formula	space group	functional	calculated E_g [eV]
HgHCl	P1	optB88-vdW	2.11
Zr2TaIr	P42/mmc	HSEsol	0.00
CdHfAs2	R-3m	HSE	0.00
K2CaMgF6	Fm-3m	HSE	8.98